DFT results

## Bi$_2$Sb$_4$S$_4$Te$_5$ (space group Cm)
r²SCAN+D3(BJ) results
enthalpy of formation: -0.25 eV atom⁻¹

## Ca$_2$ZrO$_4$ (space group Pbam)
GGA-PBEsol results
enthalpy of formation: -3.30 eV atom⁻¹

## BaCa$_2$Au$_2$ (space group I4/mmm)
HSE06 hybrid DFT results
DOS near E$_F$ (about ±0.2 eV): 0.507 states/eV per atom

## La$_2$W$_2$O$_9$ (space group P-1), Sr$_\text{La}$ center (site 2 of 2), 1-in-4 replacement
PBEsol+SOC results
net spin magnetisation per cell: 0.999 μB
largest on-site spin moment: 0.445 μB
largest orbital moment magnitude on any atom: 0.001 μB

## TaCoSi (space group Pnma), Al$_\text{Si}$ center, 1-in-8 replacement
r2SCAN meta-GGA results
DOS near E$_F$ (about ±0.4 eV): 0.448 states/eV per atom

## RuPdZnGa (space group F-43m), Ru$_\text{Zn}^{0}$ center, calculated in a cell of 32 atoms
SG4 results
DOS near E$_F$ (about ±0.4 eV): 0.492 states/eV per atom

## CaSc$_4$Se$_5$ (space group C2/m), Hf$_\text{Sc}$ center (site 1 of 2), 1-in-12 replacement
BEEF-vdW results
remark: doubtful: it includes the strain energy of another functional's geometry
substitutional energy: 1.73 eV

## TaVGe (space group Pnma)
vdW-DF2 results
DOS near E$_F$ (about ±0.4 eV): 0.476 states/eV per atom

## PtSe$_2$Br$_2$ (space group C2/m), two-dimensional (2D) nanosheet, 2-layer-thick film
DFT-LDA results
electron affinity (EA): 5.37 eV

## ordered La$_4$AlSbSe$_{0.5}$S$_{1.5}$ (space group C2/m)
MACE-MPA-0 (machine-learned potential) results
enthalpy of formation: -1.36 eV atom⁻¹

## Mg$_2$LaPd(110) (space group Cmcm), 11.9 Å thick film
rev-vdW-DF2 results
DOS near E$_F$ (about ±0.2 eV): 0.795 states/eV per atom

## BaMg$_5$Pt$_2$(010) (space group Immm), 4.1 Å thick film
vdW-DF-C09 results
remark: doubtful
DOS near E$_F$ (about ±0.2 eV): 0.379 states/eV per atom

## Mg$_3$MnO$_4$(100) (space group I4/mmm), 8.5 Å thick film
GGA-PBEsol results
remark: not the ground state
E$_{surf}$: 0.88 J m⁻²

## Mn$_2$Co$_4$Au$_2$N (space group I4/mmm)
HSE06 hybrid DFT results
computed electronic band gap: 0.00 eV

## Au$_2$Cu$_2$Sn$_3$Bi (space group P3m1)
DFT-LDA results
DOS near E$_F$ (about ±0.2 eV): 0.406 states/eV per atom

## WSSe (space group Pnma), two-dimensional (2D) nanosheet, 3-layer-thick film
rVV10 results
m$_h$* (harmonic average over directions): 0.866 m_0